First-principles data

IrBiTe [Pmn2₁]; MACE-MPA-0 (machine-learned potential); bulk modulus 108 GPa
RhInCu₂ [Pmm2], at the lattice parameters of RhAgCu₂; GGA-PBEsol; bulk modulus 210 GPa
Mg₃AuIn₂ [P4/mmm]; r²SCAN; bulk modulus 57 GPa
ordered Sn₀.₂₅Ge₀.₃₇₅Si₀.₃₇₅ [Amm2]; SevenNet-l3i5 (machine-learned potential); bulk modulus 58 GPa